Calculated properties

Task: estimate the HISS result for the MnFe7(100) surface (#139) (slab thickness = 5.9 Å).
Answer: total magnetic moment per atom 3.07 μB/atom

Task: estimate the LDA result for a (001) film of RaCrS2 (about 9 Å thick (on the ordered crystal's own axes), with Te for the outermost S).
Answer: total magnetic moment per atom 0.99 μB/atom

Task: estimate the PBEsol+SOC result for the CsVSe2(001) surface (#15) (slab thickness = 5.3 Å).
Answer: total magnetic moment per atom 0.50 μB/atom

Task: estimate the PBEsol result for IrRhCoNi (R3m).
Answer: total magnetic moment per atom 0.60 μB/atom

Task: estimate the r2SCAN result for the Fe5Si(11-20) surface (#164) (slab thickness = 5.9 Å).
Answer: total magnetic moment per atom 2.14 μB/atom

Q: What does HSE06+D3(BJ) give for a sheet of Sr2FeO3Br (P4/nmm) (2 layers)?
A: The total magnetic moment per atom is 0.71 μB/atom.

Q: What does MGGAC give for YCu2O4 (#88)?
A: The total magnetic moment per atom is 0.14 μB/atom.

Task: estimate the LDA result for the SrCoNi2(11-20) surface (#166) (slab thickness = 4.0 Å).
Answer: total magnetic moment per atom 0.67 μB/atom

Q: What does HSE06 give for the (10-10) surface of Sc3MnAl3Si2 (P-62m) (17.1 Å film) (remark: not the ground state)?
A: The total magnetic moment per atom is 0.32 μB/atom.

Task: estimate the HSEsol result for the orthorhombic barium vanadium sulfide(010) surface (slab thickness = 11.4 Å).
Answer: total magnetic moment per atom 0.13 μB/atom

Q: What does r2SCAN give for Ni2Pd2CuAg (#2)?
A: The total magnetic moment per atom is 0.30 μB/atom.

Q: What does PBEsol give for the Pd5Ni(110) surface (#123) (slab thickness = 5.8 Å)?
A: The total magnetic moment per atom is 0.40 μB/atom.

Task: estimate the PBEsol+U+SOC result for the (110) surface of Gd2AgZn (P4/mmm) (10.1 Å film).
Answer: total magnetic moment per atom 3.78 μB/atom

Task: estimate the r²SCAN+rVV10 result for the IrPt3Ni3(10-11) surface (#148) (slab thickness = 11.0 Å).
Answer: total magnetic moment per atom 0.69 μB/atom

Q: What does LDA give for the MnAl2Ge(001) surface (#63) (slab thickness = 3.9 Å)?
A: The total magnetic moment per atom is 0.11 μB/atom.

Task: estimate the MVS result for MnIr2Al4 (#166).
Answer: total magnetic moment per atom 0.49 μB/atom

Q: What does vdW-DF2 give for the ScFe6Ge4(0001) surface (#166) (slab thickness = 19.6 Å) (remark: not the ground state)?
A: The total magnetic moment per atom is 1.04 μB/atom.

Task: estimate the HLE17 result for a free-standing 2D crystal of chromium sulfide chloride (CrSCl) (#59) (2-layer-thick film).
Answer: total magnetic moment per atom 1.00 μB/atom

Task: estimate the HSE03 result for zinc-blende manganese selenide.
Answer: total magnetic moment per atom 2.50 μB/atom

Q: What does PBEsol give for ThNp3O4Se4 (#107)?
A: The total magnetic moment per atom is 0.75 μB/atom.

Task: estimate the HSE06 result for MnFe3PtNi3 (#44).
Answer: total magnetic moment per atom 2.00 μB/atom

Q: What does PBEsol give for the (10-10) surface of Rh2Co (P-3m1) (9.1 Å film)?
A: The total magnetic moment per atom is 0.65 μB/atom.

Task: estimate the r²SCAN+rVV10 result for a free-standing 2D crystal of RhMnSe4 (#10) (2-layer-thick film).
Answer: total magnetic moment per atom 0.47 μB/atom

Q: What does GAM give for the Pt4Ni4Ga(100) surface (#139) (slab thickness = 7.8 Å) (remark: doubtful)?
A: The total magnetic moment per atom is 0.38 μB/atom.